AuInB₂C₂ (P-3m1, No. 164) by rVV10 => density 7.648 g/cm³, mean distance to the nearest neighbour 2.007 Å, lattice constant a 2.794 Å, lattice constant c 11.48 Å, mean distance from In to its 12 nearest neighbours 2.969 Å